Simulation summary

Compound; Space group; System; Theory; Remark; Result
initially clean TiN(100) with 11.2/nm² of its N exchanged for O; -; recoil ejection of TiO from the surface, whole TiO group kicked away from the surface along its normal, ligands shared with neighbours included, 4 Ti-O and 3 O-Ti surface bonds, Ti 0.88 Å below the topmost atom, 0.71 nm² slab cell at 0 K; DFT (r2SCAN); not checked against measurements; frozen-fragment dissociation energy for loss of neutral TiO 8.93 eV
beta-Si3N4; P63/m; Hg on Si's site, charge 0, spin 1, about Cs symmetry, nucleus: Hg with 4 N at 2.04 to 2.16 Å, part of the defect, 2.16 Å from the atom with the most spin; hybrid DFT (HSE06); the isotropic part lacks core polarization; "isotropic hyperfine constant a_iso of mercury-199 -521 MHz; anisotropic ¹⁹⁹Hg hyperfine constant b (A∥ = a + 2b) 46.5 MHz"
In-Ga-Zn oxide (amorphous, 2:1:3 metal atomic ratio); -; defectless; r²SCAN with semicore states; "such values missed their lab check; a learned potential made the glass"; "highest average absolute ⁶⁷Zn quadrupole coupling constant C_Q of 7 quenched models 24.1 MHz; 1σ scatter of the mean absolute C_Q = e²qQ/h of ⁶⁷Zn over 7 quenched samples 1.6 MHz; mean size of the quadrupole coupling C_Q of ⁷¹Ga, mean over 7 quenched samples 16.3 MHz; gallium-71 mean absolute C_Q (min of 7 quenched samples) 14.5 MHz; gallium-71 mean absolute C_Q (max of 7 quenched samples) 18.2 MHz; 1σ spread in mean magnitude of C_Q for ⁷¹Ga between 7 independently quenched samples 1.3 MHz"
polar-oriented Al₀.₂₅Ga₀.₇₅N with Si₃N₄ overlayers; -; "Si atom (bonded to 1 H at 1.42 Å and 3 N at 1.75 to 1.78 Å; bonded to the added H; 5.7 Å into the amorphous Si3N4 from the interface at the metal face (0001) of Al0.25Ga0.75N) at interstitial H (charge -1; 5.4 Å into the amorphous Si3N4 from the interface at the N face (000-1) of Al0.25Ga0.75N) in a stack"; HSE06 ΔSCF; "atoms' shifts narrowly missed their lab check; one small model of the interface; includes a wider rearrangement of the stack; the frozen core made Si's shifts 12% too large in test molecules"; Si 2p CLS vs. the same atom with the defect absent -1.39 eV
the reaction Si2H6* → SiH3SiH2* + H* on Si-terminated tetragonal MoSi2(112) precovered with 16.9 F per nm²; -; 1.24 nm² cell; r²SCAN+rVV10//rev-vdW-DF2; "not checked against measurements; the surface itself rearranges; the layer rearranges into a higher form than its reference, and a lower one may exist; the layer has a lower arrangement that the search missed; may include a further rebuilding of the surface"; ΔE_r (each adsorbed species calculated separately) 0.37 eV
tungsten disilicide; I4/mmm; point defect Siᵢ; DFT (PBEsol); "not checked against measurements; may not be converged with the cell's size"; effective defect formation energy in the stoichiometric compound at 300 °C 5.93 eV
hydroxylated α-Al₂O₃(0001) termination with 15.3 μ-OH/nm²; -; "Hf atom (in H2HfO2; bonded to 2 O, and to 3 O of the surface) of the adsorbed product of the step O-H* + O-Hf(OH)3* → (O)2Hf(OH)2* + H2O (earlier: HfCl4 binds at O-H and loses Cl as HCl, then H2O replaces the grafted group's Cl with OH, releasing HCl (three times)), surface coverage 0.73 nm⁻²"; r²SCAN on r²SCAN+rVV10 geometries; the product may have lower forms; adsorbate Bader electron gain in the core-hole state (overstates charge transfer) 0.55
a free-standing (0001) film of 7 cation layers cut from wurtzite (P63mc) AlN; -; 2×2 cell, with 3 × (OH⁻ added on the positive face and H⁺ added on the negative face), doped with 1 Sc for Al per 33 Å² cell, dopants in the outermost cation layer at the polarization's positive face; LDA on r²SCAN+rVV10 geometries; "the same calculation in r2SCAN+rVV10 missed its lab check; includes a lasting rearrangement of the host"; E_seg relative to the middle of the film (negative means favorable) -1.630 eV per Sc
gas-phase ligand-exchange reaction SiH₂I₂ + BBr₃ → SiHBrI₂ + BHBr₂; -; -; ωB97X-D3(BJ); -; "activation entropy ΔS‡ at 298 K and 1 bar for the singlet pathway from isolated reactants -178.6 J/(mol K); ZPE contribution to ΔH‡ relative to the separated reactants on the singlet surface 5.3 kJ/mol"
ruthenium; P6₃/mmc; (0001) cleavage with W replacing Ru atoms at the fracture plane, W coverage 3.95 atoms nm⁻² or 1 per 4 primitive 1×1 cells, no net cell charge, cleavage through a 2.13 Å interlayer gap; PBEsol on rescaled r²SCAN geometries; not checked against measurements; relaxed cleavage energy (sum over both faces) 6.21 J m⁻²
P substituting for Ru at the coincidence interface of RuAl(110) with N-terminated TiN(111); -; 1 solute per 1.64 nm², 13:21 surface unit cell match, twist angle 11.3°, TiN strain 1.7% and -1.2%; RPBE; "the same calculation in r2SCAN missed its lab check; an idealized interface, with no sites tried inside the TiN"; Rice-Wang embrittlement energy per solute atom, signed negative for embrittlers and positive for cohesion enhancers, solute ending up on the RuAl fracture surface -0.63 eV
the aqueous oxidation of the Si-As bond of SiH2(OH)-AsH2 (a cluster model of arsenic-doped silicon) by peracetic acid with HF; -; 3 further explicit waters, etchant at 1 mol/L, its parts already together, multistep oxidation; PBE0-D3(BJ)/SMD//B3LYP-D4; this method missed its lab check; "free energy of the pre-reaction complex with respect to the isolated reactants at 25 °C 10.0 kJ/mol; Gibbs energy of activation for TS1 measured from the separated reactants (Si-O formation and H transfer, 25 °C) 63.8 kJ/mol; ΔG(separated reactants → intermediate adduct) at 25 °C 61.6 kJ/mol; ΔG of the second saddle point relative to separated reactants, As-O bond formation, Si-As and O-O bond rupture, 2 H transfers, 25 °C 71.3 kJ/mol; Gibbs free energy change from the separated reactants to the product complex at 25 °C -367.7 kJ/mol"
atomic N adsorbed on Pt(111), with a quarter layer of O in fcc hollows (2×2); -; coverage 0.94 per nm², reacted: NO (with O from the surface, on Pt); r²SCAN+rVV10; "not checked against measurements; other products may be lower"; adsorption energy of the reacted state relative to the gas-phase molecule (negative if exothermic) -4.54 eV
4H-silicon carbide; -; O_C–S_C center, 4H polytype, charge +1, spin 1/2, on the hexagonal site of C and the hexagonal site of C, about C1 symmetry, nucleus: Si with 3 C at 1.83 to 1.85 Å and 1 S at 2.17 Å, 4.55 Å from the atom with the most spin; r²SCAN on HSE06 geometries; "probably depends on the cell's size; sensitive to the k-mesh"; site spin magnetisation (Voronoi-cell integration) 0.011 electrons
(101)-oriented alpha-cristobalite SiO₂ with 4.9 Q3 Si-OH surface sites per nm²; -; "band of the rock of CH3 bonded to C (mixed with the C-C stretch of CH3 bonded to C; the 2nd highest in wavenumber of 3 such; 5 modes per cell) at the reacting site after the step O-H* + Mo(NtBu)2(NMe2)2 → O-Mo(NtBu)2(NMe2)* + HNMe2, in-plane cell area of 1.6 nm²"; DFT (PBEsol); "not checked against measurements; the product may have lower forms; rough, from few k-points"; IR intensity per cell summed over both in-plane directions 2.7 km/mol
amorphous In-Zn-O with In:Zn = 1:3; -; O atom (neighbours Zn at 1.93 Å (which has 4 O), Zn at 1.98 Å (4 O), Zn at 2.03 Å (4 O), In at 2.25 Å (5 O)), non-defective cell, melt-quench realization 7; r²SCAN ΔSCF; "not checked against measurements; a learned potential made the glass"; oxygen 1s core-level binding energy minus its mean value in the film without defects 0.46 eV
unpassivated silicon (100) in the p(2×2) tilted-dimer structure; -; "Cl atom (bonded to Si of the surface; one of 2 alike) of reacted WCl5 (split into Cl3W (on Si) and 2 × Cl (on Si)), surface coverage 0.85 nm⁻²"; r²SCAN ΔSCF on r²SCAN+rVV10 geometries; "not checked against measurements; other products may be lower"; "Cl 2p3/2 binding energy minus that of Cl bonded to H in gaseous HCl -3.33 eV; initial-state contribution to the Cl 2p3/2 core-level shift relative to Cl bonded to H in gas-phase HCl -0.10 eV; final-state relaxation contribution to the Cl 2p3/2 chemical shift from chlorine bonded to hydrogen in the free HCl molecule -3.23 eV"
β-gallium(III) oxide; C2/m; C_O–Va_O center, 3-fold Ga-coordinated O site (mean distance 1.91 Å) and 4-fold Ga-coordinated O site (mean distance 2.01 Å), total magnetic moment 1 μB for q = +1 and 0 μB for q = 0, metastable configuration for q = +1; HISS; "one charge is never the lowest (negative U); such barriers missed their lab check, and real ones can be far lower"; "electron capture barrier E_b (classical, CCD, initial charge state q = +1) 0.12 eV; non-radiative electron-capture barrier by Marcus theory, starting from charge state +1 0.14 eV"
bare Mo(110); -; band of the antisymmetric N-H stretch of NH2 bonded to two Mo (2 modes per cell) at the reacting site after the step N2H4 → NH2* + NH2* (N2H4 dissociates at its N-N bond), 1.1 nm² cell; r²SCAN+rVV10; "such values missed their lab check in r2SCAN+rVV10; the product may have lower forms"; "intensity-weighted average harmonic wavenumber 3490 1/cm; fundamental frequency in the Morse oscillator model 3321 1/cm; harmonic vibrational frequency upon H-to-D isotopic substitution 2571 1/cm"
gas-phase ligand-exchange reaction HfI₄ + In(CH₃)₃ → Hf(CH₃)I₃ + In(CH₃)₂I; -; -; r²SCAN-D4//ωB97X-D3(BJ); not checked against measurements; enthalpy change from reactants to products at 298 K -15.4 kJ/mol
Ir(111), with a quarter layer of O in fcc hollows (2×2); -; "band of the rock of CH2 bonded to two C (mixed with the twist of CH2 bonded to C and Ir; bend of CH bonded to two C and Ru; the higher in wavenumber of 2 such; one mode per cell) at the reacting site after the step Ru(EtCp)2 → C14H17Ru* + H* (Ru(EtCp)2 dissociates at a C-H bond of an ethyl's CH3), in-plane cell area of 1.0 nm²"; r²SCAN+rVV10; "such values missed their lab check in r2SCAN+rVV10; the product may have lower forms"; "harmonic wavenumber 857 1/cm; harmonic vibrational frequency upon H-to-D isotopic substitution 657 1/cm"
hexagonal boron nitride; -; Va_N–Hᵢ center, at the measured lattice, charge 0, atom: B with 2 N at 1.44 to 1.51 Å, 1.3 Å from the defect; r²SCAN ΔSCF; such values missed their lab check, which had only other elements; "B 1s XPS chemical shift relative to the defect-free host -0.12 eV; initial-state contribution to the B 1s core-level shift relative to the perfect crystal 0.68 eV; ΔE_B(B 1s) due to final-state effects (vs. the pristine host) -0.80 eV"
Sb substituting for Si at the coincidence interface of Pnma NiSi(010) with two sheets of graphene; -; one solute atom per 1.13 nm², matched at 4:21 surface cells, rotated by 12.6°, graphene strained by 2.4% and 1%; RPBE+D4; "not checked against measurements; an idealized interface, with no sites tried inside the graphene"; segregation energy at the most stable site, relative to a substitutional site in bulk NiSi (negative = favorable segregation) -2.40 eV
clean W(110); -; C atom (bonded to H and 2 C, and to 3 W of the surface) of intact adsorbed tricarbonyl(1,3-cyclohexadiene)ruthenium, surface coverage 0.88 nm⁻²; RPBE ΔSCF on r²SCAN+rVV10 geometries; "its lab check passed, but had no case like this; partly dissociated, with a bond stretched by over 18%"; C 1s BE (vs. E_F, one-point calibration to experiment) 284.92 eV
outward N diffusion at NiSi(010) (Ni/Si termination); -; axes b < a < c, 1.7 N atoms/nm², from its most stable site up to 2.15 Å deep to that on the surface; RPBE + harmonic transition-state theory on rescaled rev-vdW-DF2 geometries and vibrations; "not checked against measurements; a host atom moved far off its site; metastable, as a structure with a displaced host atom lies lower; a whole plane shifted sideways, so it may depend on the slab's size"; "log10 of the rate coefficient in 1/s at 200 °C 12.2; log10 of the rate coefficient in 1/s at 300 °C 12.3; log10 of the rate coefficient in 1/s at 400 °C 12.4"
hydroxylated monoclinic HfO2(001), with 7.6 bridging OH per nm²; -; "reaction O-H* + O-GaMe2* → (O)2GaMe* + CH4 (later ligand exchange; following O-H* + GaMe3 → O-GaMe2* + CH4; the grafted Ga is bonded to two O of the surface), 1.06 nm² cell"; RPBE//r²SCAN+rVV10; "not checked against measurements; may be largely strain"; "energy of the separated products relative to the initial state -0.20 eV; reaction energy to the bound products, pre-desorption -0.06 eV; energy change on desorption of the product molecule (adsorbed → gas) -0.14 eV"
Rh(C₂H₄)₂(C5H7O2) on CO-precovered Rh(111) (7.6 CO per nm²); -; 1.57 nm² cell, acac: acetylacetonate; r²SCAN+rVV10//rev-vdW-DF2; "the same calculation in rev-vdW-DF2 missed its lab check on clean surfaces; it may split as it lands; the slab's lower magnetic state isn't used"; ΔE_ads relative to the clean surface (positive = weaker adsorption) 0.55 eV
(01-12) surface of α-AlF₃ at its hexacoordinate site; -; reaction Al(acnac)* + 2 F* → Al vacancy + AlF2(acnac)(g) (acnac = 4-iminopent-2-en-2-olate) at a top Al atom (originally bonded to 6 F), surface area of 1.92 nm² per cell; rev-vdW-DF2//r²SCAN+rVV10; not checked against measurements; desorption energy of the etching product 4.68 eV
a free-standing (001) film of 6 cation layers cut from monoclinic (P21/c) Hf0.5Zr0.5O2; -; Hf and Zr in alternate planes, 2×1 cell, bare, doped with 2 Gd for Hf and 1 O vacancy per 53 Å² cell, dopants in the second cation layer at the face with the lower vacuum level before doping; r²SCAN+rVV10; "this method missed its lab check; includes a lasting rearrangement of the host"; E_seg vs. mid-film position (negative = favourable) 0.028 eV per Gd
thermal ALD of ZrAl3 on Al-terminated D023-ZrAl3(110) from ZrCpCl3, then Al(CH3)3; -; doses: 10 Pa for 2 s then 100 Pa for 10 s, with 5 s purges; a mean-field microkinetic model on RPBE//rev-vdW-DF2 (worse than guessing on published processes); "this model missed its lab check; the model has no sink for the precursor's carbon, so any that stays limits growth; no growth of ZrAl3, with solid C favoured; that may be false, as this functional puts deposition too far uphill; the co-reactant alone keeps depositing its own metal; not yet steady"; "net Al loading per cycle at T = 300 °C 0.28 atoms/nm²; net Zr loading per cycle at T = 300 °C 0.00 atoms/nm²"
the reaction 5/3 Ni2Al3(s) + NiCl2(g) → 2/3 AlCl3(s) + 13/3 NiAl(s); -; -; rev-vdW-DF2; this method missed its lab check, putting depositions too far uphill; "reaction energy without zero-point or thermal corrections -4.76 eV; ΔG_rxn (200 °C, each gas at 1 bar) -3.83 eV; ΔG_rxn (300 °C, each gas at 1 bar) -3.65 eV; ΔG_rxn (400 °C, each gas at 1 bar) -3.47 eV"
Mo atom inserted into amorphous GeS₂; -; in charge state +1, mean value across supercells; PBEsol on r²SCAN geometries; "not checked against measurements; a learned potential made the glass; the guest binds to a flaw of the glass in some cells; a lower path may be missing; charge or spin leaves the guest in some cells"; ΔE‡ for 10 Å migration from the lowest-energy site 2.56 eV